DFT results

bare, unpassivated (110) NiAl, surface Al atom (bonded to 6 Ni and 4 Al, and to C of the adsorbate; 0.1 Å above the adsorbate-free surface's top heavy atom; one of 2 alike) beside intact adsorbed thiophene, surface coverage 1.08 nm⁻² by r²SCAN ΔSCF on r²SCAN+rVV10 geometries (remark: its lab check passed, but had no case like this; its calibration, in a metal, may not carry over) → Al 2p3/2 core-level binding energy (CLBE, Fermi-level reference, aligned to one measured peak) 72.48 eV
bare α-Al2O3(0001), surface Al atom (bonded to 3 O, and to N of the adsorbate; 0.4 Å above the adsorbate-free surface's top heavy atom) beside reacted SiH3(NiPr2) (split into C6H16NSi (on Al and O) and H (on Al)), coverage 0.73 per nm² by r²SCAN ΔSCF on r²SCAN+rVV10 geometries (remark: its lab check passed, but had no case like this; its calibration, in a metal, may not carry over; other products may be lower) → binding energy E_b of the aluminum 2p3/2 level with respect to the vacuum level of the surface without adsorbates (calibrated to one measured line) 78.96 eV
β-Si3N4 (0001) facet functionalized with NH2 at 6.0/nm² and NH at 6.0/nm², Al atom (in AlCl2; bonded to 2 Cl, and to 3 N of the surface) of the adsorbed product of the step N-H* + AlCl3 → N-AlCl2* + HCl, surface coverage 0.67 nm⁻² by PBEsol ΔSCF on r²SCAN+rVV10 geometries (remark: its lab check passed, but had no case like this; its calibration, in a metal, may not carry over; the product may have lower forms) → binding energy E_b of the aluminum 2p3/2 level with respect to the vacuum level of the surface without adsorbates (calibrated to one measured line) 78.15 eV
Si(100)-(2×1) with every dimer capped by one OH and one H, the OH groups aligned on one side of the row, Al atom (bonded to O and 2 C, and to O of the surface) of intact adsorbed AlMe2(OiPr), surface coverage 0.85 nm⁻² by HSE06 ΔSCF on r²SCAN+rVV10 geometries (remark: its lab check passed, but had no case like this; its calibration, in a metal, may not carry over) → binding energy E_b of the aluminum 2p3/2 level with respect to the vacuum level of the surface without adsorbates (calibrated to one measured line) 77.33 eV